First-principles data

r2SCAN+rVV10 gives monoclinic TlIn5S6 (#11) a 6s-projected electron count per Tl site in the occupied bands of 1.9, a band center ε_6s − E_VBM of occupied Tl states of -4.30 eV, a 6p-projected electron count per Tl site in the occupied bands of 0.9, a 5s-projected electron count per In site in the occupied bands of 1.0, a band center ε_5s − E_VBM of occupied In states of -5.67 eV and a 5p-projected electron count per In site in the occupied bands of 1.6.

r2SCAN+rVV10 gives orthorhombic Tm(OH)2Cl (#62) a 3p-projected electron count per Cl site in the occupied bands of 5.5 and a band center ε_3p − E_VBM of occupied Cl states of -1.49 eV.

DFT-r2SCAN predicts that tetragonal La2Au4Ga3Bi (#115) has a 5d-projected electron count per La site in the occupied bands of 2.0, a La 5d-band center vs. EF (occupied states) of -2.46 eV, a 4f-projected electron count per La site in the occupied bands of 0.2, a La 4f-band center vs. EF (occupied states) of -1.88 eV, a 5d-projected electron count per Au site in the occupied bands of 9.5 and an Au 5d-band center vs. EF (occupied states) of -5.04 eV.

r2SCAN+rVV10 gives trigonal Cd2GeBr6 (#162) a 4d-projected electron count per Cd site in the occupied bands of 10, a band center ε_4d − E_VBM of occupied Cd states of -8.00 eV, a 4s-projected electron count per Ge site in the occupied bands of 2.0, a band center ε_4s − E_VBM of occupied Ge states of -6.15 eV, a 4p-projected electron count per Ge site in the occupied bands of 1.7 and a 4p-projected electron count per Br site in the occupied bands of 5.5.

r2SCAN+U predicts that wolframite-type nickel molybdate (#13) has a 3d-projected electron count per Ni site in the occupied bands of 8.1, a band center ε_3d − E_VBM of occupied Ni states of -2.48 eV, a 4d-projected electron count per Mo site in the occupied bands of 3.3, a band center ε_4d − E_VBM of occupied Mo states of -4.35 eV, a 2p-projected electron count per O site in the occupied bands of 4.9 and a band center ε_2p − E_VBM of occupied O states of -2.85 eV.

DFT-r2SCAN predicts that Fe4Rh2Pd2Pt (C2/m) has a 5d-projected electron count per Pt site in the occupied bands of 9.1 and a Pt 5d-band center vs. EF (occupied states) of -3.61 eV.

DFT-r2SCAN gives rhombohedral Mg2Nb2Ir3 (#166) a 4d-projected electron count per Nb site in the occupied bands of 4.2, a Nb 4d-band center vs. EF (occupied states) of -3.43 eV, a 5d-projected electron count per Ir site in the occupied bands of 8.0 and an Ir 5d-band center vs. EF (occupied states) of -3.42 eV.

r2SCAN+rVV10 gives rhombohedral Rb4LaAc3S8 (#166) a 5f-projected electron count per Ac site in the occupied bands of 0.5, a band center ε_5f − E_VBM of occupied Ac states of -1.75 eV, a 3p-projected electron count per S site in the occupied bands of 4.9 and a band center ε_3p − E_VBM of occupied S states of -0.80 eV.

DFT-r2SCAN predicts that RbZn(SO4)Cl (P21/c) has a 4p-projected electron count per Rb site in the occupied bands of 6.0, a band center ε_4p − E_VBM of occupied Rb states of -7.91 eV, a 3d-projected electron count per Zn site in the occupied bands of 10, a band center ε_3d − E_VBM of occupied Zn states of -4.08 eV, a 3p-projected electron count per S site in the occupied bands of 1.2 and a band center ε_3p − E_VBM of occupied S states of -5.98 eV.

DFT-r2SCAN gives Sc2Fe2Co15 (R-3m) a 3d-projected electron count per Sc site in the occupied bands of 1.9, a Sc 3d-band center vs. EF (occupied states) of -2.35 eV, a 3d-projected electron count per Fe site in the occupied bands of 6.7, a Fe 3d-band center vs. EF (occupied states) of -3.09 eV, a 3d-projected electron count per Co site in the occupied bands of 7.8 and a Co 3d-band center vs. EF (occupied states) of -2.86 eV.

DFT-r2SCAN predicts that tetragonal TiAg3Zn4 (#123) has a 3d-projected electron count per Ti site in the occupied bands of 3.2, a Ti 3d-band center vs. EF (occupied states) of -1.55 eV, a 4d-projected electron count per Ag site in the occupied bands of 9.9, an Ag 4d-band center vs. EF (occupied states) of -5.33 eV, a 3d-projected electron count per Zn site in the occupied bands of 10 and a Zn 3d-band center vs. EF (occupied states) of -7.65 eV.

DFT-r2SCAN gives monoclinic Mg4PdBi (#15) a 4d-projected electron count per Pd site in the occupied bands of 9.7, a Pd 4d-band center vs. EF (occupied states) of -3.52 eV, a 6s-projected electron count per Bi site in the occupied bands of 1.9, a Bi 6s-band center vs. EF (occupied states) of -11.45 eV, a 6p-projected electron count per Bi site in the occupied bands of 4.7 and a Bi 6p-band center vs. EF (occupied states) of -3.04 eV.